Task: estimate the r²SCAN result for intermetallic Ti2Ni3PdAl2 (P-4m2) (remark: metallic, and in good metals electrons carry most of the heat).
Answer: Pugh's ratio B/G 3.20, speed of sound (longitudinal) 6.09 km/s, sound velocity v_T (shear mode) 2.86 km/s, Debye-averaged speed of sound 3.22 km/s, characteristic Debye temperature Θ 406 K and minimum lattice contribution to the thermal conductivity 1.2 W/(m·K)

Task: estimate the r²SCAN result for titanium aluminum boride (TiAlB4) (Immm) (remark: metallic, and in good metals electrons carry most of the heat).
Answer: Pugh's ratio B/G 1.17, speed of sound (longitudinal) 11.2 km/s, sound velocity v_T (shear mode) 7.07 km/s, Debye-averaged speed of sound 7.78 km/s, characteristic Debye temperature Θ 1135 K and minimum lattice contribution to the thermal conductivity 3.4 W/(m·K)

Task: estimate the r²SCAN result for Y6Ir5Cu (Immm) (remark: metallic, and in good metals electrons carry most of the heat).
Answer: Pugh's ratio B/G 2.70, speed of sound (longitudinal) 4.20 km/s, sound velocity v_T (shear mode) 2.09 km/s, Debye-averaged speed of sound 2.35 km/s, characteristic Debye temperature Θ 257 K and minimum lattice contribution to the thermal conductivity 0.63 W/(m·K)

Q: What does r²SCAN give for La2MnPd4Ge3 (P-4m2) (remark: metallic, and in good metals electrons carry most of the heat)?
A: The Pugh's ratio B/G is 3.56, the speed of sound (longitudinal) is 4.30 km/s, the sound velocity v_T (shear mode) is 1.94 km/s, the Debye-averaged speed of sound is 2.19 km/s, the characteristic Debye temperature Θ is 242 K and the minimum lattice contribution to the thermal conductivity is 0.63 W/(m·K).

Q: What does r²SCAN give for Ba2MgRhO6 (Fm-3m)?
A: The Pugh's ratio B/G is 1.66, the speed of sound (longitudinal) is 6.10 km/s, the sound velocity v_T (shear mode) is 3.52 km/s, the Debye-averaged speed of sound is 3.91 km/s, the characteristic Debye temperature Θ is 494 K and the minimum lattice contribution to the thermal conductivity is 1.3 W/(m·K).

Task: estimate the r²SCAN+U result for Ba2FeInO5 (Cmc21).
Answer: Pugh's ratio B/G 2.41, speed of sound (longitudinal) 4.56 km/s, sound velocity v_T (shear mode) 2.36 km/s, Debye-averaged speed of sound 2.64 km/s, characteristic Debye temperature Θ 312 K and minimum lattice contribution to the thermal conductivity 0.82 W/(m·K)

Task: estimate the r²SCAN result for Co2MnSn (P4/mmm) (remark: metallic, and in good metals electrons carry most of the heat).
Answer: Pugh's ratio B/G 1.69, speed of sound (longitudinal) 5.45 km/s, sound velocity v_T (shear mode) 3.14 km/s, Debye-averaged speed of sound 3.48 km/s, characteristic Debye temperature Θ 438 K and minimum lattice contribution to the thermal conductivity 1.2 W/(m·K)

Q: What does r²SCAN+rVV10 give for C14H20MnN2O10 (P-1)?
A: The Pugh's ratio B/G is 2.27, the speed of sound (longitudinal) is 4.41 km/s, the sound velocity v_T (shear mode) is 2.32 km/s, the Debye-averaged speed of sound is 2.59 km/s, the characteristic Debye temperature Θ is 376 K and the minimum lattice contribution to the thermal conductivity is 1.2 W/(m·K).

Task: estimate the r²SCAN+U result for Eu2Mo2O7 (R-3m) (remark: metallic, and in good metals electrons carry most of the heat).
Answer: Pugh's ratio B/G 2.05, speed of sound (longitudinal) 6.47 km/s, sound velocity v_T (shear mode) 3.52 km/s, Debye-averaged speed of sound 3.92 km/s, characteristic Debye temperature Θ 498 K and minimum lattice contribution to the thermal conductivity 1.4 W/(m·K)

Task: estimate the r²SCAN result for TaPd5As (P4/mmm) (remark: metallic, and in good metals electrons carry most of the heat).
Answer: Pugh's ratio B/G 3.84, speed of sound (longitudinal) 4.49 km/s, sound velocity v_T (shear mode) 1.97 km/s, Debye-averaged speed of sound 2.23 km/s, characteristic Debye temperature Θ 263 K and minimum lattice contribution to the thermal conductivity 0.74 W/(m·K)

Task: estimate the r²SCAN result for barium magnesium silicide (BaMgSi) (Pnma).
Answer: Pugh's ratio B/G 1.54, speed of sound (longitudinal) 4.13 km/s, sound velocity v_T (shear mode) 2.43 km/s, Debye-averaged speed of sound 2.70 km/s, characteristic Debye temperature Θ 265 K and minimum lattice contribution to the thermal conductivity 0.54 W/(m·K)

Task: estimate the r²SCAN result for intermetallic Ca2AgAl2 (C2/m) (remark: metallic, and in good metals electrons carry most of the heat).
Answer: Pugh's ratio B/G 2.22, speed of sound (longitudinal) 4.87 km/s, sound velocity v_T (shear mode) 2.58 km/s, Debye-averaged speed of sound 2.89 km/s, characteristic Debye temperature Θ 295 K and minimum lattice contribution to the thermal conductivity 0.66 W/(m·K)